Computed values

clean (100)-oriented TiN surface, reaction [C4H9S]* + Mo(CO)6 → [C4H9S]Mo(CO)5* + CO at a full inhibitor layer of butanethiol (bound by BuSH → C4H9S* + ½ H2; 5.6 per nm²), less one molecule per cell,, supercell area 1.78 nm², p_gas = 10 Pa
functional: transition-state theory on rev-vdW-DF2//r2SCAN+rVV10
remark: not checked against measurements; an unconfirmed saddle; the reference layer relaxed to a lower form; with estimated vibrations
activation energy for reaction out of the adsorbed state from the Arrhenius equation at 250 °C: 2.79 eV
common logarithm of the forward reaction rate coefficient (per second, from the adsorbed state) at 250 °C: -16.3
decadic logarithm of the reverse reaction rate constant, k in s⁻¹, at 250 °C: 3.8
log10 of the reaction probability at 250 °C: -30.8

a-HfO2 with 6.7 F/nm², tricarbonyl(trimethylenemethane)ruthenium adsorbed on a full inhibitor layer of butanethiol (bound by BuSH + F* → C4H9S* + HF; 4.2 per nm²), less one molecule per cell,, supercell area 1.19 nm², p_gas = 10 Pa
functional: transition-state theory on rev-vdW-DF2//r2SCAN+rVV10
remark: not checked against measurements; one patch of a glass that a learned potential made; the slab has a lower form; with estimated vibrations
base-10 logarithm of the equilibrium fractional coverage of the intact adsorbate at 250 °C, without reactions: -8.4

methylated amorphous SiO2 (a model of SiOCH), with 2.8 Si-CH3 and 1.4 OH per nm², reaction O-H* + Si(OH)(OtBu)3 → O-Si(OH)(OtBu)2* + tBuOH (Si(OH)(OtBu)3 = tris(tert-butoxy)(hydroxy)silane) at a full inhibitor layer of (dimethylamino)trimethylsilane (bound by SiMe3(NMe2) + H* → SiC3H9* + C2H7N; 0.7 per nm²), 1.45 nm² cell
functional: HSE06-D3(BJ)//r2SCAN+rVV10
remark: not checked against measurements; one patch of a glass that a learned potential made; the slab may have a lower form
saddle-point energy relative to the isolated reactants: 1.08 eV
activation barrier from the adsorbed state: 2.08 eV
transition-state destabilization by the inhibitor (positive if raised), inhibited minus uninhibited surface at their respective best sites: 1.02 eV
ΔE, separated reactants → adsorbed products: -0.39 eV
ΔE_r for non-interacting reactants going to non-interacting products: -0.11 eV

bare Cu(111), hydridodimethylaluminium adsorbed on a full inhibitor layer of aniline (bound by aniline → C6H6N* + ½ H2; 5.4 per nm²), less one molecule per cell,, 1.48 nm² cell
functional: transition-state theory on rev-vdW-DF2//r2SCAN+rVV10
remark: not checked against measurements; with estimated vibrations
Arrhenius parameter E_a of molecular desorption at 250 °C: 0.44 eV
log10(k_des/s⁻¹) for molecular desorption at 150 °C: 11.0
log10(k_des/s⁻¹) for molecular desorption at 250 °C: 12.1
log10(k_des/s⁻¹) for molecular desorption at 350 °C: 12.7

bare ruthenium(0001), reaction HfCp(NMe2)3 → C11H22HfN3* + H* (by C-H scission; HfCp(NMe2)3 = (cyclopentadienyl)tris(dimethylamido)hafnium) at a full inhibitor layer of butyltrihydroxysilane (bound by Si(nBu)(OH)3 → SiC4H11O3* + ½ H2; 5.1 per nm²), supercell area 1.57 nm², p_gas = 10 Pa
functional: transition-state theory on r2SCAN+rVV10
remark: not checked against measurements; from a constrained structure, not a true saddle; the final products' energy is unknown; with estimated vibrations
log10 of the net rate per site in s⁻¹ at 150 °C, ignoring competing reactions: -71.6
log10 of the net rate per site in s⁻¹ at 250 °C, ignoring competing reactions: -59.2
log10 of the net rate per site in s⁻¹ at 350 °C, ignoring competing reactions: -50.8

bare tungsten(110), reaction MoCl5 → MoCl4* + Cl* at a full inhibitor layer of phenylphosphonic acid (bound by PhPO3H2 → PC6H6O3* + ½ H2; 2.0 per nm²), 1.48 nm² supercell
functional: rev-vdW-DF2//r2SCAN+rVV10
remark: not checked against measurements; from a constrained structure, not a true saddle; the adsorbed precursor is ionized, so this holds only at about one per cell
activation barrier from the adsorbed state: 2.63 eV

bare molybdenum(110), reaction [C5H7O2]* + MoF6 → F* + [C5H7O2]MoF5* at a full inhibitor layer of acetylacetone (enol) (bound by Hacac → C5H7O2* + ½ H2; 3.3 per nm²), 1.54 nm² supercell
functional: rev-vdW-DF2//r2SCAN+rVV10
remark: not checked against measurements
saddle-point energy relative to the isolated reactants: 1.55 eV
ΔE, separated reactants → adsorbed products: -0.47 eV